{"compound": "AuO (001) surface", "space_group": "C2/c", "system": "outermost layer O, subsurface 2 Au", "method": "r2SCAN", "mean E_surf [J/m^2]": 0.96, "mean tensile surface stress averaged over in-plane directions [N/m]": 0.9}
{"compound": "C16 NiZr2 (110) surface", "space_group": "I4/mcm", "system": "outermost layer Zr, subsurface 2 Ni and, on the other side, outermost layer 2 Zr, subsurface Zr", "method": "r2SCAN", "mean E_surf [J/m^2]": 2.01, "mean tensile surface stress averaged over in-plane directions [N/m]": 1.2}
{"compound": "CuNi3 (10-11) surface", "space_group": "P-6m2", "system": "outermost layer Ni, subsurface Ni and Ni and, on the other side, outermost layer Cu, subsurface Ni", "method": "r2SCAN", "mean E_surf [J/m^2]": 2.20, "mean tensile surface stress averaged over in-plane directions [N/m]": 1.7}
{"compound": "HfRh4Al3", "space_group": "R-3m", "system": "(10-11) surface, ending in Al over Rh and Al and, on the other side, ending in Rh over Al", "method": "r2SCAN", "mean E_surf [J/m^2]": 2.16, "mean tensile surface stress averaged over in-plane directions [N/m]": 2.0}
{"compound": "AlIn7P8 (110) surface", "space_group": "F-43m", "system": "outermost layer P, subsurface In4P2 and, on the other side, outermost layer In3AlP4, subsurface P", "method": "r²SCAN+rVV10", "mean E_surf [J/m^2]": 0.87, "mean tensile surface stress averaged over in-plane directions [N/m]": 0.5}
{"compound": "Pt4MgLa2Si3 (001) surface", "space_group": "P-4m2", "system": "outermost layer Pt, subsurface La and, on the other side, outermost layer MgSi, subsurface Pt", "method": "r2SCAN", "mean E_surf [J/m^2]": 1.39, "mean tensile surface stress averaged over in-plane directions [N/m]": 1.7}
{"compound": "antiperovskite InTi3C (110) surface", "system": "outermost layer TiInC, subsurface 2 Ti and, on the other side, outermost layer 2 Ti, subsurface TiInC", "method": "r2SCAN", "mean E_surf [J/m^2]": 2.57, "mean tensile surface stress averaged over in-plane directions [N/m]": 1.9}
{"compound": "Ba8In8O19", "space_group": "Cm", "system": "(110) surface, ending in Ba over O and InO and, on the other side, ending in Ba over O and In2O3", "method": "r2SCAN", "mean E_surf [J/m^2]": 0.99, "surface LUMO depth below the bulk conduction band minimum [eV]": 0.34, "mean tensile surface stress averaged over in-plane directions [N/m]": 0.0}
{"compound": "AuSmGe (0001) surface", "space_group": "P63mc", "system": "outermost layer Au, subsurface Ge and, on the other side, outermost layer Sm, subsurface Ge", "method": "r2SCAN", "mean E_surf [J/m^2]": 1.42, "mean tensile surface stress averaged over in-plane directions [N/m]": 0.5}
{"compound": "CoW3B3 (001) surface", "space_group": "Cmcm", "system": "outermost layer Co, subsurface WB and, on the other side, outermost layer WB, subsurface WB and WB", "method": "r2SCAN", "mean E_surf [J/m^2]": 3.90, "mean tensile surface stress averaged over in-plane directions [N/m]": 4.4}
{"compound": "Ca2MnIr3", "space_group": "R-3m", "system": "(01-12) surface, ending in MnIr over Ca and, on the other side, ending in Ca over 2 Ir", "method": "r2SCAN", "mean E_surf [J/m^2]": 1.52, "mean tensile surface stress averaged over in-plane directions [N/m]": 1.6}
{"compound": "CdK4Cl6 (01-12) surface", "space_group": "R-3c", "system": "outermost layer half a plane of K, subsurface Cl", "method": "r²SCAN+rVV10", "mean E_surf [J/m^2]": 0.35, "mean tensile surface stress averaged over in-plane directions [N/m]": 0.2}